Within r²SCAN+U, BiCrO3 (bismuth chromium oxide) in #62 (remark: with spin-orbit coupling) is found to have an energy above competing phases of 32 meV/atom.